DFT results

DD-r²SCAN run on wurtzite ZnO in P63mc, Hg on Zn's site, in its lowest form at each charge (remark: not checked against measurements) finished: relaxation volume (charge 0) = 9.1 Å³, slope of the formation energy with tensile biaxial strain in the (001) plane (charge 0) = -86 meV/%, slope of the formation energy with tensile strain under uniaxial stress along [100] (charge 0) = -24 meV/%
HSE run on zincblende gallium phosphide in No. 216, oxygen–magnesium complex (O_P–Mg_Ga), in its lowest form at each charge (remark: not checked against measurements) finished: relaxation volume (charge 0) = -13.5 Å³, slope of the formation energy with tensile biaxial strain in the (001) plane (charge 0) = 85 meV/%, slope of the formation energy with tensile strain under uniaxial stress along [110] (charge 0, minimum over orientations) = 35 meV/%, slope of the formation energy with tensile strain under uniaxial stress along [110] (charge 0, maximum over orientations) = 48 meV/%
HSE run on α-Al2O3 in R-3c, Ga on Al's site next to a vacancy of O, in its lowest form at each charge (remark: not checked against measurements) finished: relaxation volume (charge +2, Fermi level at the valence band top) = 6.4 Å³, relaxation volume (charge +2, Fermi level at the conduction band bottom) = 22.9 Å³, slope of the formation energy with tensile biaxial strain in the (001) plane (charge +2, Fermi level at the valence band top) = -12 meV/%, slope of the formation energy with tensile strain under uniaxial stress along [100] (charge +2, Fermi level at the valence band top, minimum over orientations) = -13 meV/%, slope of the formation energy with tensile strain under uniaxial stress along [100] (charge +2, Fermi level at the valence band top, maximum over orientations) = 2 meV/%
DD-r²SCAN run on bromellite (beryllium oxide), boron–boron complex (B_Be–B_Be), in its lowest form at each charge (remark: the pair may not be bound; not checked against measurements) finished: relaxation volume (charge +2, Fermi level at the valence band top) = -3.6 Å³, relaxation volume (charge +2, Fermi level at the conduction band bottom) = 12.7 Å³, slope of the formation energy with tensile biaxial strain in the (001) plane (charge +2, Fermi level at the valence band top) = 196 meV/%, slope of the formation energy with tensile strain under uniaxial stress along [100] (charge +2, Fermi level at the valence band top, minimum over orientations) = 73 meV/%, slope of the formation energy with tensile strain under uniaxial stress along [100] (charge +2, Fermi level at the valence band top, maximum over orientations) = 76 meV/%
DD-r²SCAN run on cubic boron arsenide, chromium incorporated on the boron sublattice (Cr_B), in its lowest form at each charge (remark: not checked against measurements) finished: relaxation volume (charge +1, Fermi level at the valence band top) = 15.8 Å³, relaxation volume (charge +1, Fermi level at the conduction band bottom) = 14.8 Å³, slope of the formation energy with tensile biaxial strain in the (001) plane (charge +1, Fermi level at the valence band top) = -221 meV/%, slope of the formation energy with tensile strain under uniaxial stress along [110] (charge +1, Fermi level at the valence band top) = -108 meV/%
HSE run on zincblende indium phosphide in No. 216, oxygen–beryllium complex (O_P–Be_In), in its lowest form at each charge finished: relaxation volume (charge 0) = -31.1 Å³, slope of the formation energy with tensile biaxial strain in the (001) plane (charge 0) = 125 meV/%, slope of the formation energy with tensile strain under uniaxial stress along [110] (charge 0, minimum over orientations) = 18 meV/%, slope of the formation energy with tensile strain under uniaxial stress along [110] (charge 0, maximum over orientations) = 106 meV/%
r²SCAN run on hafnium nitride in No. 225, interstitial phosphorus (P_i), most stable site, P takes a site of N and pushes that atom out, P next to 1 N, host N displaced off the lattice sites (remark: rough, from a coarse k-mesh) finished: relaxation volume = 20.9 Å³
r²SCAN run on Al3Hf in No. 139, added Hf atom, having taken the site of one Al, which it pushed off, D022 structure finished: relaxation volume (256-site supercell) = 25.3 Å³, distance from the defect atom to the nearest Hf atom = 2.88 Å
GGA-PBEsol run on bixbyite scandium oxide, vacancy–hafnium complex (Vac_Sc–Hf_Sc), in the lowest form on its migration path (remark: not checked against measurements) finished: relaxation volume (charge -2, Fermi level at the valence band top) = 8.0 Å³, relaxation volume (charge -2, Fermi level at the conduction band bottom) = 6.0 Å³
HSE run on hafnium silicate in No. 141, titanium–boron complex (Ti_Hf–B_Si), in its lowest form at each charge (remark: the pair may not be bound; not checked against measurements) finished: relaxation volume (charge -2, Fermi level at the valence band top) = -5.8 Å³, relaxation volume (charge -2, Fermi level at the conduction band bottom) = -13.7 Å³
HSEsol run on 4H-silicon carbide, oxygen–beryllium complex (O_i–Be_Si), in its lowest form at each charge (remark: not checked against measurements) finished: relaxation volume (charge -2, Fermi level at the valence band top) = 7.5 Å³, relaxation volume (charge -2, Fermi level at the conduction band bottom) = 6.7 Å³, slope of the formation energy with tensile biaxial strain in the (001) plane (charge -2, Fermi level at the valence band top) = -9 meV/%, slope of the formation energy with tensile strain under uniaxial stress along [100] (charge -2, Fermi level at the valence band top, minimum over orientations) = -20 meV/%, slope of the formation energy with tensile strain under uniaxial stress along [100] (charge -2, Fermi level at the valence band top, maximum over orientations) = 30 meV/%
HSE run on anatase titanium dioxide, interstitial bromine (Br_i), in the lowest form on its migration path (remark: not checked against measurements) finished: relaxation volume (charge -1, Fermi level at the valence band top) = 20.9 Å³, relaxation volume (charge -1, Fermi level at the conduction band bottom) = 21.1 Å³
HSE run on α-quartz GeO2 in P3121, Al on Ge's site next to N on O's site, in its lowest form at each charge (remark: the pair may not be bound; not checked against measurements) finished: relaxation volume (charge -1, Fermi level at the valence band top) = 6.5 Å³, relaxation volume (charge -1, Fermi level at the conduction band bottom) = -2.5 Å³
HSE run on cubic yttrium oxide in No. 206, vacancy–germanium complex (Vac_O–Ge_Y), in its lowest form at each charge (remark: an unsure charge correction; energies and stresses disagree on it; not checked against measurements) finished: relaxation volume (charge +3, Fermi level at the valence band top) = -6.4 Å³, relaxation volume (charge +3, Fermi level at the conduction band bottom) = 7.5 Å³
HSE run on HfZrO4 in Pc, F on O's site next to Y on Hf's site, an ordered alloy, in its lowest form at each charge (remark: not checked against measurements) finished: relaxation volume (charge -2, Fermi level at the valence band top) = 11.5 Å³, relaxation volume (charge -2, Fermi level at the conduction band bottom) = 8.0 Å³, slope of the formation energy with tensile biaxial strain in the (001) plane (charge -2, Fermi level at the valence band top) = -122 meV/%, slope of the formation energy with tensile strain under uniaxial stress along [100] (charge -2, Fermi level at the valence band top) = 11 meV/%
DD-r²SCAN run on rhombohedral lanthanum aluminate, silicon–nitrogen complex (Si_Al–N_O), in its lowest form at each charge (remark: rough, as the host's stress is far from linear; not checked against measurements) finished: relaxation volume (charge 0) = -2.8 Å³, slope of the formation energy with tensile biaxial strain in the (001) plane (charge 0) = 72 meV/%, slope of the formation energy with tensile strain under uniaxial stress along [100] (charge 0, minimum over orientations) = -2 meV/%, slope of the formation energy with tensile strain under uniaxial stress along [100] (charge 0, maximum over orientations) = 53 meV/%